First-principles data

Ti-Sn compound Ti3Sn in Pm-3m | r²SCAN+rVV10 | net spin moment 0.99 Bohr magnetons per atom
CrVO4H2 in P21/c | r²SCAN+rVV10 | net spin moment 0.12 Bohr magnetons per atom